When Gd-155 Mossbauer data on SrGdCuTe₂S (Cmcm) is calculated with r²SCAN+rVV10, the isomer shift δ at the Gd site referred to a source embedded in SmPd₃ is 0.56 mm/s, the Gd quadrupole coupling constant is -1.63 mm/s, the electric field gradient V_zz at Gd is -3.71 ×10²¹ V/m² and the electric field gradient asymmetry η at the gadolinium nucleus is 0.43. We ran r²SCAN on NbWMo (C2/m) and found that its formation enthalpy is -0.1 eV per atom. When Y₂Pd₄CuP₃ (P-4m2) is calculated with r²SCAN, the 4d-projected local density of states at the Fermi level per eV per yttrium atom is 0.50, the 4d-projected local density of states at the Fermi level per eV per palladium atom is 0.25, the 3d-projected local density of states at the Fermi level per eV per copper atom is 0.11 and the 3p-projected local density of states at the Fermi level per eV per phosphorus atom is 0.32. We ran r²SCAN+rVV10 on Cs₂Tm₂HfS₆ (C2/m) and found that its formation enthalpy is -2.1 eV per atom.